Dissolved Ga in MoN [Pnma] (rich limits set by the pure elements or spontaneous vacancies, ignoring other compounds) was studied in r²SCAN (remark: this method missed its lab check; the perfect host can distort, which makes this less sure; this route is in doubt), where its Mo-rich equilibrium activation enthalpy of diffusion via V_Mo, with its most stable site as the zero of energy equals 3.43 eV and its N-rich equilibrium activation enthalpy of diffusion via V_Mo, with its most stable site as the zero of energy equals 2.40 eV.
Se on S's site in free-standing monolayer PdS2 (pentagonal) was studied in r2SCAN+rVV10 (remark: a lower bound, as the guest's own compounds aren't counted; not checked against measurements), where its E_form (neutral, S-rich, solid Se reservoir) equals 0.12 eV and its E_form (neutral, Pd-rich, solid Se reservoir) equals -0.20 eV.
Within one-shot HSE06 on r2SCAN+rVV10 orbitals and geometries, a free-standing (101) film of 5 cation layers cut from tetragonal (P42/nmc) HfO2 (indexed on a 3.6 × 3.6 × 5.2 Å cell, with 1 × (3 O replaced by 2 N) on each face per 45 Å² cell) (remark: not checked against measurements; the bare film is only metastable; it may have no barrier to the lower form; only metastable) is found to have a net energy cost per swap of 3 O in the bare film for 2 N, supplied by NH3 with loss of H2O (negative if downhill) of 4.588 eV and a ΔIP vs. bare film (bulk VBM reference, mean of both surfaces) of -0.49 eV.
An N atom (in C2H6N; bonded to 2 C, and to 2 Cu of the surface) of the adsorbed product of the step SiMe3(NMe2) → SiMe3* + NMe2* on bare Cu(110) (coverage 0.93 per nm²) was studied in RPBE ΔSCF on r2SCAN+rVV10 geometries (remark: not checked against measurements; the product may have lower forms), where its core-level N 1s binding-energy shift (relative to N bonded to 2 C and Si in gaseous SiMe3(NMe2), after adding the adsorbate-free surface's work function) equals -1.67 eV.
Within LAK on r2SCAN geometries, a Zn atom (bonded to 4 O; 2.46 Å from the defect) at interstitial H (charge +1; as a hydroxyl; nearest metals Zn at 2.3 Å, Zn at 2.3 Å, Zn at 2.5 Å, Zn at 2.6 Å and Zn at 2.6 Å) in non-crystalline Ga-Zn oxide of metal composition Ga:Zn = 1:5 (remark: such values missed their lab check; a learned potential made the glass; the sign means little, as η is near 1) is found to have a C_Q (e²qQ/h) of ⁶⁷Zn of -20.8 MHz.
Within harmonic transition-state theory on optB88-vdW//rev-vdW-DF2, the reaction CHCHCH* → CHCHC* + H* on Al/Cu-terminated θ-CuAl2(101) (remark: the same calculation in rev-vdW-DF2 missed its lab check on barriers; the surface itself rearranges) is found to have a log₁₀ of the forward rate constant kf (s⁻¹) at 200 °C of 0.7, a log₁₀ of the forward rate constant kf (s⁻¹) at 300 °C of 2.9, a log₁₀ of the forward rate constant kf (s⁻¹) at 400 °C of 4.4 and a log10 of the reverse rate coefficient in s⁻¹ per surface site at 300 °C, for unit coverages of the reacting species of 3.8.
rutile TiO2 with 2 Sc for Ti and 1 O vacancy in 8 formula units (lowest arrangement found, (110) film clamped to the lattice of IrO2, space group Imm2) was studied in LDA (remark: not checked against measurements; for one orientation of the dopants; the film keeps a shear from its dopants' order), where its imposed in-plane lattice strain via the basal cell edge (+ = tensile) equals -3.40 % and its in-plane epitaxial strain applied through c (positive for tension) equals 3.85 %.
Within r2SCAN on r2SCAN+rVV10 geometries, the reaction Ge-Se + H2O → Ge-OH + H-Se of one molecule with one Ge-Se bond in glassy GeSe2 (for one representative 2.39 Å Ge–Se bond, attacked Ge coordinated by 4 Se, leaving Se by 2 Ge, Ge–Se–Ge angle 78°) (remark: not checked against measurements; a learned potential made the glass) is found to have an E(pre-reaction complex) − E(empty glass) − E(free molecule) of -0.24 eV.
Within DD-r2SCAN, vanadium substituting for Al in wurtzite aluminium nitride [P6_3mc] (spin magnetic moments of 2 and 3 μB in charge states 0 and -1, respectively) (remark: such values missed their lab check) is found to have an E_rel (q = 0, from the q = -1 geometry) of 0.87 eV, a HR factor, q = 0, starting at the q = -1 geometry of 9.9, an effective phonon energy at charge 0, 0/-1 configuration coordinate of 82 meV, an E_rel (q = -1, from the q = 0 geometry) of 0.83 eV, a HR factor, q = -1, starting at the q = 0 geometry of 10 and an effective phonon energy at charge -1, 0/-1 configuration coordinate of 74 meV.
Within RPBE//rev-vdW-DF2, Co(CO)2(NO)(ads) → Co(CO)(NO)(ads) + CO(ads) on mixed-terminated (Co/Si) CoSi2(110) (remark: the saddle has no imaginary mode on a rigid slab) is found to have a barrier height from the adsorbed reactant to the transition state of 0.00 eV.
dissociation of adsorbed Rh(hfac)(CO)2 into adsorbed Rh(CF3C(O)CC(CF3)O)(CO)2 and adsorbed H on Rh(211) carrying 5.6 preadsorbed CH3 per nm² (1.78 nm² cell, hfac: hexafluoroacetylacetonate) was studied in harmonic transition-state theory on optB88-vdW//rev-vdW-DF2 (remark: the same calculation in rev-vdW-DF2 missed its lab check on clean surfaces' barriers; may be too fast, as any rise to the separated fragments isn't counted), where its log₁₀ of the forward rate constant kf (s⁻¹) at 200 °C equals 1.9, its log₁₀ of the forward rate constant kf (s⁻¹) at 300 °C equals 3.7, its log₁₀ of the forward rate constant kf (s⁻¹) at 400 °C equals 5.0 and its log10(sr) at 300 °C, with sr the reactive sticking coefficient without blocking by the layer equals -0.1.
Within HISS + one-dimensional multiphonon theory with HSE06 coupling, Sc on Si's site next to interstitial C in 4H-SiC [P63mc] (on the quasi-cubic site of Si, net spin 0 μB at charge +1 and 1 μB at charge 0) (remark: a lower electronic state was found; such values missed their lab check badly, and real capture can be far faster) is found to have a direct multiphonon hole capture cross-section at 300 K, charge state 0 of 2.3e-18 cm².
Within r²SCAN, C substituted for Si at the Ta-terminated WC-type TaN(0001) // Pnma NiSi(010) coincidence interface (one impurity atom per 1.42 nm², near-coincidence match of 5:19 surface cells, in-plane rotation 7.4°, misfit accommodated by straining TaN 3.5% and -3%) (remark: not checked against measurements; an idealized interface, with no sites tried inside the TaN; the host has moments that may be an artifact; the conductor would break within itself first) is found to have a fracture-surface segregation energy of a substitutional solute relative to bulk NiSi, solute on the NiSi side (negative if bound) of -2.06 eV.
the C interstitial near the Al2O3/4H-SiC(0001) interface (0.7 Å into the amorphous Al2O3 from interface 1, the Si face, (0001), of 4H-SiC against Al2O3, bonded to 1 C + 3 Si at charge +2, bonded to 4 Si at charge -2) was studied in HSE (remark: one site in one model; a metastable level; includes a wider rearrangement of the stack; the defect moves or rebonds away from this site; not converged with the cell's size; this method missed its lab check), where its thermodynamic charge-state transition energy (0/-1) measured from the valence band top of 4H-SiC equals 2.10 eV, its 0/-1 transition level below the CBM of 4H-SiC equals 1.04 eV, its Fermi level above the amorphous Al2O3 VBM at which charge states 0 and -1 have equal formation energy equals 3.68 eV, its CTL (0/-1) depth below the a-Al2O3 CBM equals 1.76 eV, its thermodynamic charge-state transition energy (-1/-2) measured from the valence band top of 4H-SiC equals 1.00 eV and its -1/-2 transition level below the CBM of 4H-SiC equals 2.13 eV.
Within a mean-field microkinetic model on RPBE//rev-vdW-DF2 (worse than guessing on published processes), a thermal MoF6–NH3–H2 ABC ALD cycle for Mo2N on the Mo/N-terminated (001) face of β-Mo2N (doses: 10 Pa for 2 s then 100 Pa for 10 s then 100 Pa for 10 s, with 5 s purges) (remark: this model missed its lab check; the model lacks some of a nitride's states, so a lack of growth may be false; saturation is unsure, as dense layers rebuild the surface; self-limited growth, off the film's composition) is found to have a net number of Mo atoms deposited per unit area per cycle at 300 °C of 0.22 atoms/nm² and a net number of N atoms deposited per unit area per cycle at 300 °C of 0.022 atoms/nm².
Within harmonic transition-state theory on optB88-vdW//rev-vdW-DF2, the reaction (CH3)3CNH2* → CH3C(CH2)(CH3)NH2* + H* on Ru(0001) precovered with 7.9 CO per nm² (1.02 nm² cell) (remark: the same calculation in rev-vdW-DF2 missed its lab check on clean surfaces' barriers; may be too fast, as any rise to the separated fragments isn't counted) is found to have a log₁₀ of the forward rate constant kf (s⁻¹) at 200 °C of 5.6, a log₁₀ of the forward rate constant kf (s⁻¹) at 300 °C of 6.8 and a log₁₀ of the forward rate constant kf (s⁻¹) at 400 °C of 7.7.
Within ωB97M-V/SMD//B3LYP-D4, the second intermediate in the aqueous cleavage of the Si-O bond of SiF3-OAl(OH)2(H2O) (a cluster model of a silicate of Al) by F⁻ (3 further explicit waters, etchant at 1 mol/L, associative path; at this point: adduct) is found to have a Si(central)–O(leaving) Wiberg index of 0.60, an IAO charge on the central Si atom of 2.07 e and a net atomic charge of the leaving O from IAO population analysis of -0.88 e.
Within r²SCAN, He trapped at a vacancy of Si in Ti5Si3 [P63/mcm] (He next to 2 Ti) is found to have a minimum He-Ti distance of 1.92 Å and an off-center displacement of He from the vacancy at the nearest ideal Si site of 1.03 Å.
Within optB86b-vdW on r2SCAN geometries, Ta migration by the vacancy mechanism in IrO2 [P42/mnm] (on Ir's site, paired with a vacancy of Ir) (remark: not checked against measurements) is found to have a solute–vacancy binding enthalpy at 0 K (positive when the pair is bound) of 1.05 eV.
The Si(La)–V(O) center in hexagonal lanthanum(III) oxide (charge +3, on the O site with 6 La at 2.73 Å and the O site with 4 La at 2.37 to 2.45 Å, atom: Si with 4 O at 1.66 to 1.68 Å, part of the defect) was studied in r²SCAN, where its ground-state q_Bader(Si) equals 3.15 e.
The Cl(Te)–Na(Cd) center in zincblende cadmium(II) telluride (charge 0, C3v symmetry, local vibrational mode: the highest of 2, shared by the defect's Cl and Na) was studied in r²SCAN (remark: the cell may be too small), where its fraction of the mode's kinetic energy localized on the defect's Na atom equals 0.72, its fraction of the mode's kinetic energy localized on the defect's Cl atom equals 0.24 and its angular deviation from ⟨111⟩ of the motion of the sodium atom in the defect equals 0 deg.
The reaction N-Zr(C5H5)(NH2)(NMe2)* + NH3 → N-Zr(C5H5)(NH2)2* + HNMe2 (co-reactant's ligand exchange; following N-H* + ZrCp(NMe2)3 → N-Zr(C5H5)(NMe2)2* + HNMe2 and then N-Zr(C5H5)(NMe2)2* + NH3 → N-Zr(C5H5)(NH2)(NMe2)* + HNMe2; the grafted Zr is bonded to one NH of the surface) on β-Si3N4(0001) with 6.0 NH2 and 6.0 NH per nm² (1.50 nm² cell) was studied in transition-state theory on RPBE//r2SCAN+rVV10 (remark: r2SCAN+rVV10 missed its lab check on barriers), where its decadic logarithm of the rate of passage over the barrier (s⁻¹ per empty site) starting from gas at 1 Torr and 100 °C equals -15.0, its decadic logarithm of the rate of passage over the barrier (s⁻¹ per empty site) starting from gas at 1 Torr and 200 °C equals -11.3, its decadic logarithm of the rate of passage over the barrier (s⁻¹ per empty site) starting from gas at 1 Torr and 300 °C equals -8.8 and its decadic logarithm of the rate of passage over the barrier (s⁻¹ per empty site) starting from gas at 1 Torr and 400 °C equals -7.1.
The band of the Si-H stretch of SiH bonded to three Si (2 modes per cell) beside the reacting site before the step SiH3Cl(g) → SiH3* + Cl* (at two bonded surface atoms (bare Si and bare Si)) on otherwise H-passivated (110) surface of Si (supercell cross-section 1.3 nm²) was studied in r2SCAN+rVV10, where its lowest harmonic normal-mode frequency within the band equals 2140 cm^-1 and its harmonic frequency ω of the band's highest-frequency mode equals 2155 cm^-1.
The reaction O-H* + Ta(NMe2)5 → O-Ta(NMe2)4* + HNMe2 (first ligand exchange) on amorphous InGaZnO4 with 6.9 OH per nm² (1.16 nm² cell) was studied in r2SCAN+rVV10 (remark: this method missed its lab check on barriers; a barrierless path may exist; crowded by its periodic images; one patch of a glass that a learned potential made; other bonds change too; the saddle may be that of another motion), where its reverse reaction barrier relative to the adsorbed product state equals 1.40 eV.
Within r²SCAN, an O atom (bonded to 1 In, 1 Ga and 1 Zn; to 3 In and 1 Ga without the defect; 2.33 Å from the defect) at an O vacancy with one H 4.1 Å away (charge -1; as H on metal; the missing O was bonded to 3 In and 1 Ga; the metals nearest to the vacant site are In at 1.6 Å, In at 1.7 Å, In at 2.5 Å, In at 3.3 Å and In at 3.4 Å) in a-InGaZnO (In:Ga:Zn = 4:1:1) (remark: not checked against measurements; a learned potential made the glass; it may ionize in a larger cell; metals trap two of the electrons, and in HSE06 such forms are almost never as stable as charge +1; without the cell's charged background, about 0.2 eV higher per unit of positive charge; with the core hole its sign may differ) is found to have an O 1s BE shift (initial state only) vs. mean O BE of the defect-free film of -0.89 eV and a ΔEB(O 1s, initial state) with respect to the same site in the defect-free cell of -0.86 eV.
Within LAK on r2SCAN geometries, an O atom (of a hydroxyl; neighbours Ga at 1.88 Å (which has 4 O), In at 2.10 Å (6 O); H at 0.974 Å; 0.97 Å from the defect) at interstitial H (charge -1; as a hydroxyl; nearest metals Ga at 2.5 Å, Ga at 2.6 Å, In at 2.8 Å, Ga at 2.8 Å and Ga at 3.6 Å) in a-InGaZnO (In:Ga:Zn = 1:4:1) (remark: such values missed their lab check; a learned potential made the glass; metals trap two of the electrons, and in HSE06 such forms are almost never as stable as charge +1; the sign means little, as η is near 1) is found to have a ¹⁷O quadrupolar coupling constant C_Q of -6.52 MHz and a quadrupolar asymmetry of 0.97.
Within HSE, wz-GaN:Sr,Hf with 8.33% Sr and 8.33% Hf as percentages of all cation sites (fully relaxed, single Ga40Sr4Hf4N48 SQS, single domain) (remark: not checked against measurements) is found to have a stiffness coefficient C11 of 291 GPa, a stiffness coefficient C12 of 127 GPa, a stiffness coefficient C13 of 103 GPa, a stiffness coefficient C33 of 296 GPa and a stiffness coefficient C44 of 80 GPa.
Within r2SCAN (VASP), Pb replacing Ag at the coherent twin interface with (111) twin plane in Ag (elemental silver) [Fm-3m] (remark: not checked against measurements) is found to have an E_seg at the site nearest the fault plane, negative for binding of -0.023 eV.
An N atom (in C3H10NOSn; bonded to 2 C and Sn, and to Zn of the surface) of the adsorbed product of the step O-SnMe(NMe2)2* + H2O → O-SnMe(NMe2)(OH)* + HNMe2 (earlier: SnMe(NMe2)3 binds at O-H and loses NMe2 as HNMe2) on hydroxylated wurtzite ZnO(0001), with 5.6 bridging OH per nm² (coverage 0.92 per nm²) was studied in HSE06 ΔSCF on r2SCAN+rVV10 geometries (remark: not checked against measurements; the slab has an unscreened polarization field; the product may have lower forms), where its core-level N 1s binding-energy shift (relative to N bonded to 2 C and Sn in gaseous SnMe(NMe2)3) equals -1.50 eV.
a free-standing (111)-cut slab of Pbca TiO2 (brookite) containing 4 layers of metal atoms (indexed with a = 9.2 Å, b = 5.4 Å, c = 5.1 Å, coverage of 4 HF per 74 Å² on each surface) was studied in LDA on r2SCAN+rVV10 geometries (remark: not checked against measurements), where its specific surface energy (mean of both faces, relative to the crystal and free HF at 0 K) equals -0.4 J/m^2 and its adsorption energy per HF relative to the bare film (negative if favorable) equals -1.788 eV.
A Zn atom (bonded to 3 O; to 4 O without the defect; 1.98 Å from the defect) at an O vacancy holding one H (charge -1; as H on metal; the missing O was bonded to 1 In and 3 Zn; nearest metals In at 1.6 Å, Zn at 2.0 Å, Zn at 2.0 Å, Zn at 2.2 Å and Zn at 3.1 Å) in a-InGaZnO (In:Ga:Zn = 2:1:3) was studied in LAK on r2SCAN geometries (remark: such values missed their lab check; a learned potential made the glass; it may ionize in a larger cell; metals trap two of the electrons, and in HSE06 such forms are almost never as stable as charge +1), where its C_Q (e²qQ/h) of ⁶⁷Zn equals -11.6 MHz.
Within HSE06 on r2SCAN geometries, InSb (indium(III) antimonide) [F-43m] ((111)[1-10] shear loading, all other σij = 0) (remark: on a coarse k-mesh that may miss the band edges) is found to have an Eg at the highest stress reached with r2SCAN of 0.27 eV.